Relaxed structures from a DFT study of an O vacancy near the interface of SiO2 on Si0.5Ge0.5(001) strained to Si

They can include metastable forms and reference structures, such as a clean host or a free molecule. Learned potentials proposed many of the starting structures, and made any amorphous part.

A reaction's end (Ge44H8O68Si89), relaxed in r2SCAN:
209
Lattice="10.8886 0 0 0 10.8886 0 0.5626 0.159 30.5215" pbc="T T T"
O 2.889 8.17 0.143
O 8.388 2.68 0.265
Si 4.399 4.102 0.625
Si 1.732 7.086 0.601
Si 3.96 9.329 0.634
Si 1.319 1.225 0.68
Si 7.307 1.538 0.769
Si 7.502 7.342 0.768
Si 9.161 9.067 0.751
Si 9.444 3.782 0.9
Si 2.82 5.383 1.861
Ge 5.631 8.234 1.949
Ge 5.718 2.771 2.046
Si 8.296 5.498 2.019
Ge 0.155 8.213 1.97
Si 2.82 10.89 1.992
Si 8.305 10.811 2.101
Ge 0.118 2.61 2.181
Ge 4.205 6.771 3.297
Ge 4.213 1.39 3.364
Si 1.534 4.088 3.382
Ge 9.709 6.797 3.433
Si 1.489 9.567 3.416
Si 6.995 4.162 3.468
Si 6.888 9.57 3.474
Ge 9.62 1.26 3.56
Si 2.873 8.191 4.723
Si 2.888 2.785 4.78
Si 8.315 2.777 4.836
Ge 0.173 5.404 4.84
Ge 5.545 5.45 4.824
Si 8.309 8.215 4.784
Ge 0.147 10.817 4.924
Ge 5.536 10.91 4.862
Ge 1.539 1.411 6.204
Ge 6.954 1.423 6.234
Si 4.181 4.113 6.228
Si 9.651 4.089 6.236
Ge 1.559 6.843 6.195
Ge 6.963 6.854 6.195
Si 4.147 9.531 6.197
Si 9.603 9.51 6.265
Ge 0.15 2.774 7.641
Ge 5.578 2.811 7.639
Si 8.287 5.446 7.583
Si 2.858 5.459 7.625
Ge 0.141 8.198 7.625
Ge 5.57 8.243 7.607
Si 2.832 10.887 7.596
Si 8.282 10.902 7.627
Ge 4.16 1.401 8.981
Ge 9.621 1.396 9.043
Si 1.525 4.125 9.026
Si 6.971 4.153 9.029
Ge 9.621 6.806 8.998
Ge 4.193 6.854 9.034
Si 1.498 9.576 9.014
Si 6.928 9.591 9.022
Ge 5.532 0.054 10.408
Si 2.869 2.792 10.41
Si 8.297 2.825 10.432
Ge 11.002 5.43 10.413
Ge 5.591 5.474 10.449
Si 8.281 8.222 10.359
Si 2.845 8.267 10.412
Ge 11.019 10.898 10.447
Ge 1.544 1.423 11.832
Ge 6.885 1.485 11.802
Si 4.191 4.128 11.826
Ge 1.505 6.845 11.773
Ge 6.986 6.886 11.842
Si 9.575 9.546 11.77
Si 4.142 9.643 11.822
Si 9.648 4.126 11.863
Ge 10.95 8.188 13.147
Si 8.199 10.907 13.088
Si 2.848 5.474 13.179
Ge 5.555 8.328 13.162
Si 2.844 0.071 13.305
Ge 11.058 2.791 13.251
Ge 5.54 2.851 13.321
Si 8.327 5.489 13.252
Ge 9.572 1.312 14.467
Ge 4.185 6.916 14.518
Si 1.405 9.531 14.521
Si 1.578 4.152 14.638
Si 6.899 9.671 14.58
Si 6.97 4.223 14.675
Ge 9.636 6.878 14.7
Ge 4.133 1.496 14.808
Si 8.355 2.759 15.903
Si 2.748 8.227 15.899
Si 8.249 8.379 15.945
Si 10.892 10.799 15.856
Ge 5.748 5.819 15.967
Ge 5.636 0.118 16.149
Ge 11.099 5.465 16.061
Si 3.014 3.104 16.242
O 1.034 0.993 16.539
Si 10.029 3.702 17.234
Si 4.26 4.727 17.349
Si 3.925 9.675 17.264
Si 7.337 1.315 17.42
Si 1.803 6.652 17.371
Si 9.393 9.823 17.362
Ge 7.158 7.031 17.554
Si 0.766 2.081 17.714
O 2.256 2.744 17.707
O 8.399 0.15 17.912
O 3.075 5.752 17.899
H 3.101 10.571 18.121
Si 5.701 8.753 18.323
H 9.502 4.133 18.544
O 6.893 2.227 18.707
O 5.076 4.17 18.654
O 1.054 7.266 18.679
O 9.915 8.989 18.687
O 11.238 1.23 19.034
Si 6.346 3.568 19.455
Si 10.625 7.75 19.476
O 6.08 9.758 19.56
O 7.502 4.691 19.683
O 9.615 6.495 19.699
H 4.933 7.301 20.091
Si 8.162 6.061 20.302
H 7.267 7.217 20.25
Si 10.98 1.295 20.626
O 5.815 3.108 20.901
O 11.156 8.278 20.912
O 9.396 1.235 21.001
O 4.745 0.675 21.133
O 0.716 2.686 21.115
Si 5.773 10.318 21.061
O 0.785 10.88 21.315
O 3.286 2.789 21.602
Si 4.825 7.502 21.563
Si 4.769 2.197 21.723
O 7.141 10.863 21.681
O 1.781 4.96 21.847
O 8.344 5.804 21.907
O 5.175 9.054 21.884
Si 11.024 9.523 21.928
O 3.285 7.199 21.967
Si 8.645 0.297 22.097
Si 1.837 3.34 22.066
O 9.444 9.783 22.191
O 5.816 6.495 22.34
Si 2.493 6.057 22.792
Si 7.163 5.881 23.007
O 5.299 2.241 23.256
O 0.837 9.179 23.336
O 8.655 1.033 23.529
O 6.898 4.381 23.528
O 1.454 2.887 23.566
O 3.596 5.222 23.638
O 1.461 6.704 23.843
O 7.571 6.874 24.216
Si 6.091 3.211 24.287
H 1.784 3.356 24.339
Si 0.703 8.001 24.437
O 10.051 7.618 24.688
Si 8.131 1.094 25.05
O 7.08 2.311 25.188
Si 3.886 5.009 25.202
O 5.06 3.92 25.306
Si 8.682 7.121 25.362
O 7.405 10.578 25.426
O 2.54 4.344 25.821
O 1.351 8.481 25.824
O 4.243 6.43 25.867
O 9.402 1.401 26.002
O 8.891 5.687 26.094
O 5.604 8.707 26.234
H 2.838 10.482 26.293
O 8.158 8.25 26.412
Si 7.039 9.427 26.508
O 0.812 2.617 26.72
Si 4.672 7.572 26.934
Si 2.194 9.324 26.922
Si 2.062 3.542 27.143
Si 10.21 2.149 27.177
O 3.345 8.311 27.5
O 9.423 3.51 27.598
Si 9.086 5.1 27.584
O 3.27 2.634 27.699
O 5.454 4.142 27.947
O 6.99 10.146 27.961
O 5.517 6.813 28.097
O 1.191 9.858 28.082
O 5.46 1.438 28.245
O 10.309 5.967 28.224
O 1.72 4.65 28.253
O 10.396 1.062 28.365
O 7.731 5.342 28.422
Si 4.669 2.824 28.483
Si 6.143 5.429 28.663
Si 6.218 0.221 29.006
Si 0.676 5.501 29.133
Si 11.087 10.664 29.078
O 9.969 9.653 29.682
O 1.488 6.735 29.779
O 5.138 10.219 29.822
H 7.761 7.293 29.857
O 7.3 0.913 29.978
O 4.429 3.134 30.063
H 2.413 2.275 30.166
O 10.959 4.514 30.239
O 5.832 5.347 30.256
O 0.991 0.267 30.395

A reaction's end (Ge44H8O68Si89), relaxed in HSE06:
209
Lattice="10.8886 0 0 0 10.8886 0 0.5626 0.159 30.5215" pbc="T T T"
O 2.881 8.152 0.149
O 8.383 2.671 0.269
Si 4.401 4.161 0.616
Si 1.707 7.082 0.598
Si 3.952 9.312 0.635
Si 1.339 1.22 0.707
Si 9.156 9.114 0.748
Si 7.288 1.544 0.767
Si 9.456 3.785 0.842
Si 7.524 7.351 0.78
Si 2.816 5.399 1.879
Ge 5.714 2.797 2.041
Si 8.323 5.491 2.011
Ge 0.147 8.228 1.972
Ge 5.636 8.222 1.955
Si 2.816 10.856 2.017
Si 8.283 10.82 2.121
Ge 0.124 2.627 2.166
Ge 4.217 6.761 3.32
Ge 4.222 1.379 3.364
Si 1.548 4.076 3.398
Ge 9.722 6.787 3.441
Si 1.499 9.539 3.446
Si 7.021 4.151 3.474
Si 6.891 9.548 3.494
Ge 9.632 1.263 3.557
Si 2.893 2.756 4.797
Ge 5.562 5.423 4.842
Si 2.884 8.164 4.758
Si 8.312 8.185 4.805
Si 8.325 2.756 4.856
Ge 0.181 5.383 4.859
Ge 0.148 10.801 4.935
Ge 5.536 10.889 4.88
Ge 1.554 1.371 6.235
Si 4.198 4.072 6.246
Ge 1.578 6.8 6.228
Ge 6.98 6.812 6.236
Si 4.16 9.499 6.233
Ge 6.972 1.383 6.256
Si 9.666 4.055 6.265
Si 9.615 9.476 6.282
Si 8.305 5.391 7.631
Ge 0.152 8.156 7.649
Si 2.841 10.838 7.64
Ge 0.159 2.727 7.677
Ge 5.589 2.761 7.664
Si 2.875 5.404 7.657
Ge 5.578 8.197 7.65
Si 8.293 10.85 7.656
Ge 4.186 1.343 9.025
Ge 9.653 6.752 9.042
Ge 9.636 1.331 9.083
Si 1.552 4.063 9.066
Si 6.987 4.079 9.072
Ge 4.204 6.788 9.082
Si 1.511 9.512 9.06
Si 6.956 9.532 9.067
Si 8.303 8.151 10.41
Si 2.888 2.724 10.459
Si 8.3 2.735 10.487
Ge 5.606 5.395 10.494
Ge 11.037 5.367 10.463
Si 2.846 8.19 10.468
Ge 11.022 10.819 10.497
Ge 5.557 10.876 10.458
Si 9.592 9.456 11.845
Ge 1.566 1.332 11.87
Ge 6.914 1.379 11.9
Si 4.221 4.041 11.887
Si 9.66 4.051 11.886
Ge 1.531 6.762 11.871
Ge 7.011 6.797 11.888
Si 4.17 9.553 11.859
Ge 5.584 8.234 13.209
Si 8.21 10.771 13.204
Ge 11.06 2.708 13.261
Si 2.914 5.394 13.264
Si 8.345 5.39 13.301
Ge 10.942 8.089 13.252
Si 2.871 10.854 13.334
Ge 5.551 2.756 13.406
Ge 9.607 1.226 14.509
Si 1.58 4.058 14.643
Ge 4.273 6.836 14.634
Si 1.477 9.411 14.577
Si 6.892 9.515 14.713
Si 7.024 4.12 14.751
Ge 9.606 6.755 14.811
Ge 4.172 1.332 14.862
Si 10.936 10.686 15.853
Si 8.36 2.618 15.973
Si 2.818 8.134 16.002
Ge 11.129 5.357 16.101
Ge 5.836 5.705 16.119
Si 8.189 8.19 16.148
Si 3 2.958 16.189
Ge 5.597 10.823 16.266
O 1.073 0.822 16.611
Si 10.074 3.572 17.227
Si 4.256 4.539 17.292
Si 9.442 9.7 17.348
Si 1.858 6.524 17.403
Si 7.335 1.114 17.454
Si 3.983 9.499 17.48
Si 0.8 1.979 17.707
O 2.287 2.636 17.682
O 3.111 5.577 17.896
Ge 6.869 7.141 17.898
O 8.455 10.893 17.913
H 3.042 10.466 18.108
O 5.101 3.844 18.497
H 9.663 3.961 18.586
O 10.067 8.913 18.642
O 1.178 7.156 18.743
O 6.894 1.945 18.787
O 11.218 1.239 19.059
Si 5.251 8.468 19.153
Si 6.367 3.359 19.363
O 7.584 4.437 19.425
O 9.657 6.384 19.43
Si 10.692 7.643 19.433
Si 8.088 5.977 19.663
O 5.974 9.863 19.752
H 3.859 5.488 20.13
Si 10.936 1.293 20.64
H 4.374 5.236 20.599
O 5.817 3.15 20.852
O 11.066 8.168 20.917
O 9.351 1.253 21.015
O 0.679 2.67 21.162
Si 5.672 10.468 21.228
O 0.704 10.825 21.248
O 4.651 0.824 21.252
O 7.91 6.261 21.262
Si 4.655 7.771 21.443
O 3.25 2.978 21.547
Si 4.714 2.366 21.726
O 3.136 7.314 21.821
O 1.657 5.038 21.855
Si 10.925 9.479 21.855
O 7.049 10.999 21.851
Si 8.612 0.303 22.109
Si 1.782 3.419 22.061
O 4.978 9.256 22.06
O 9.338 9.747 22.062
O 5.621 6.738 22.241
Si 7.061 6.132 22.637
Si 2.432 6.164 22.723
O 6.952 4.591 23.132
O 5.234 2.529 23.249
O 0.737 9.233 23.278
O 8.787 0.955 23.567
O 1.471 2.949 23.567
O 3.557 5.349 23.561
O 1.457 6.807 23.83
O 7.694 6.98 23.867
Si 6.205 3.514 24.089
H 1.901 3.375 24.314
Si 0.685 8.093 24.412
O 10.06 7.67 24.7
O 7.237 2.591 24.915
Si 8.119 1.239 25
Si 3.932 5.161 25.112
O 5.313 4.338 25.158
Si 8.605 7.231 25.183
O 7.208 10.848 25.439
O 2.718 4.289 25.762
O 4.094 6.597 25.811
O 1.346 8.633 25.765
O 9.342 1.482 26.025
O 8.728 5.845 26.029
O 8.016 8.418 26.127
O 5.487 8.84 26.21
H 2.812 10.618 26.326
Si 6.921 9.582 26.415
O 0.794 2.713 26.656
Si 4.577 7.683 26.905
Si 2.146 9.448 26.908
Si 10.192 2.264 27.143
Si 2.068 3.608 27.081
O 9.399 3.643 27.49
Si 9.007 5.221 27.496
O 3.272 8.424 27.513
O 3.192 2.679 27.77
O 5.381 4.169 27.917
O 6.938 10.188 27.925
O 5.43 6.854 28.016
O 1.104 9.954 28.042
O 1.659 4.787 28.094
O 10.234 6.057 28.179
O 5.403 1.467 28.272
O 10.39 1.2 28.358
O 7.652 5.406 28.352
Si 4.619 2.859 28.501
Si 6.065 5.48 28.599
Si 6.184 0.243 29.004
Si 0.613 5.545 29.057
Si 11.044 10.773 29.063
O 9.934 9.765 29.694
O 1.438 6.721 29.795
O 5.131 10.221 29.836
H 7.785 7.273 29.875
O 7.27 0.926 29.977
O 4.425 3.183 30.078
O 10.913 4.492 30.119
H 2.518 2.261 30.243
O 5.777 5.409 30.2
O 0.985 0.335 30.368

A reaction's end (Ge44H8O68Si89), relaxed in HSE06:
209
Lattice="10.8886 0 0 0 10.8886 0 0.5626 0.159 30.5215" pbc="T T T"
O 2.883 8.125 0.163
O 8.384 2.642 0.267
Si 4.415 4.103 0.641
Si 1.721 7.043 0.608
Si 3.952 9.286 0.643
Si 1.325 1.198 0.701
Si 9.162 9.065 0.749
Si 7.298 1.507 0.768
Si 7.514 7.318 0.769
Si 9.458 3.739 0.873
Si 2.82 5.358 1.879
Si 8.316 5.466 2.003
Ge 0.151 8.193 1.969
Ge 5.633 8.195 1.953
Si 2.811 10.845 2.004
Ge 5.731 2.759 2.058
Si 8.291 10.784 2.114
Ge 0.109 2.574 2.193
Ge 4.205 6.741 3.312
Ge 4.207 1.368 3.358
Si 1.532 4.055 3.389
Ge 9.706 6.773 3.431
Si 1.487 9.531 3.43
Si 7.017 4.14 3.474
Si 6.88 9.534 3.481
Ge 9.607 1.231 3.574
Si 2.87 8.159 4.736
Si 2.882 2.752 4.787
Ge 0.168 5.375 4.84
Ge 5.552 5.416 4.832
Si 8.3 8.18 4.791
Si 8.313 2.75 4.852
Ge 0.14 10.783 4.933
Ge 5.525 10.884 4.858
Ge 1.533 1.377 6.216
Ge 6.944 1.389 6.237
Si 4.177 4.079 6.233
Si 9.65 4.061 6.245
Ge 1.553 6.808 6.201
Ge 6.958 6.82 6.216
Si 4.139 9.507 6.201
Si 9.593 9.475 6.272
Ge 5.567 2.771 7.645
Si 2.851 5.423 7.63
Si 8.286 5.405 7.602
Ge 5.554 8.219 7.614
Ge 11.02 8.16 7.63
Si 2.825 10.85 7.609
Si 8.27 10.866 7.631
Ge 0.142 2.744 7.651
Ge 4.152 1.365 8.997
Ge 9.604 1.363 9.047
Si 1.52 4.094 9.037
Si 6.962 4.105 9.038
Ge 4.17 6.831 9.039
Ge 9.621 6.77 9.018
Si 1.488 9.535 9.022
Si 6.918 9.559 9.032
Si 2.86 2.763 10.418
Ge 5.581 5.449 10.429
Ge 11.004 5.395 10.44
Si 2.814 8.224 10.438
Si 8.267 8.185 10.365
Ge 5.52 10.903 10.428
Ge 11.002 10.857 10.441
Si 8.276 2.773 10.453
Ge 1.525 1.382 11.817
Ge 6.873 1.429 11.848
Si 4.184 4.122 11.811
Ge 1.486 6.808 11.84
Ge 6.969 6.842 11.842
Si 9.562 9.507 11.77
Si 4.124 9.594 11.834
Si 9.622 4.092 11.868
Si 8.193 10.826 13.123
Ge 11.032 2.747 13.23
Si 2.873 5.439 13.22
Ge 10.885 8.151 13.194
Ge 5.538 8.265 13.171
Ge 5.525 2.866 13.307
Si 8.299 5.452 13.264
Si 2.818 10.919 13.289
Ge 9.558 1.276 14.463
Si 1.393 9.486 14.519
Si 1.546 4.106 14.611
Ge 4.214 6.876 14.6
Si 6.888 9.567 14.611
Ge 4.122 1.489 14.73
Si 6.974 4.191 14.713
Ge 9.555 6.829 14.764
Si 10.858 10.746 15.835
Si 8.357 2.718 15.917
Si 2.753 8.226 15.914
Ge 5.633 0.134 16.011
Ge 11.094 5.436 16.03
Ge 5.756 5.733 16.105
Si 8.136 8.257 16.113
Si 2.964 3.033 16.184
O 0.971 0.92 16.568
Si 3.954 9.808 17.109
Si 10.044 3.675 17.209
Si 4.164 4.632 17.342
Si 9.348 9.783 17.342
Si 7.283 1.24 17.356
Si 1.776 6.635 17.352
Si 0.745 2.047 17.704
O 2.247 2.67 17.665
Ge 6.76 7.225 17.828
H 3.03 10.757 17.781
O 8.342 0.094 17.874
O 3.005 5.681 17.873
H 9.563 4.103 18.534
O 6.732 2.076 18.642
O 4.932 4.03 18.649
O 0.992 7.209 18.656
Si 5.03 8.65 18.716
O 9.924 9.005 18.668
O 11.196 1.275 19.052
Si 6.248 3.435 19.369
O 7.46 4.521 19.427
Si 10.554 7.71 19.418
H 3.989 7.82 19.365
O 9.469 6.494 19.495
Si 7.9 6.073 19.711
O 5.667 9.755 19.764
Si 10.934 1.286 20.64
H 5.375 7.166 20.693
O 5.808 3.067 20.862
O 11.035 8.182 20.887
O 9.348 1.239 21.002
O 0.694 2.647 21.185
O 0.697 10.813 21.245
O 7.657 6.291 21.318
Si 5.595 10.365 21.254
O 4.614 0.748 21.399
O 3.27 2.951 21.616
O 7.056 10.895 21.654
Si 4.728 2.315 21.79
O 1.659 5.002 21.925
Si 10.917 9.467 21.859
Si 4.857 7.582 21.991
Si 8.573 0.275 22.058
Si 1.79 3.377 22.108
O 3.283 7.201 22.079
O 9.34 9.742 22.095
O 5.057 9.176 22.217
Si 2.435 6.068 22.862
Si 7.209 6.086 22.867
O 5.748 6.764 23.069
O 5.302 2.522 23.289
O 7.129 4.515 23.27
O 0.735 9.166 23.264
O 8.643 0.952 23.513
O 1.455 2.885 23.605
O 3.511 5.176 23.671
O 1.454 6.759 23.932
O 8.198 6.888 23.857
Si 6.275 3.464 24.172
H 1.928 3.258 24.353
Si 0.826 8.135 24.493
Si 8.116 1.157 25.014
O 7.221 2.501 25.05
O 10.287 7.787 25.122
O 5.386 4.318 25.217
Si 3.966 5.064 25.204
Si 8.817 7.195 25.316
O 7.254 10.736 25.454
O 1.708 8.816 25.641
O 2.791 4.15 25.854
O 4.067 6.514 25.886
O 9.398 1.394 25.969
O 8.845 5.772 26.094
O 8.022 8.308 26.19
O 5.504 8.757 26.222
Si 6.942 9.488 26.443
H 3.039 10.697 26.646
O 0.824 2.612 26.679
Si 4.607 7.607 26.946
Si 2.304 9.476 26.987
Si 10.213 2.162 27.127
Si 2.087 3.497 27.148
O 9.428 3.535 27.509
Si 9.045 5.112 27.553
O 3.336 8.365 27.604
O 3.181 2.56 27.869
O 5.345 4.108 27.946
O 6.951 10.114 27.945
O 5.491 6.784 28.034
O 1.119 9.862 28.027
O 1.667 4.697 28.13
O 10.38 1.092 28.335
O 5.44 1.412 28.271
O 10.238 5.959 28.271
O 7.665 5.274 28.369
Si 4.628 2.778 28.544
Si 6.082 5.395 28.619
Si 6.204 0.186 29.012
Si 0.646 5.467 29.107
Si 11.067 10.692 29.05
O 9.961 9.692 29.694
O 1.47 6.667 29.802
O 5.134 10.185 29.841
H 7.77 7.246 29.862
O 7.287 0.873 29.985
O 4.465 3.091 30.125
O 10.981 4.421 30.19
O 5.792 5.342 30.218
O 1.016 0.294 30.335
H 2.471 2.291 30.264
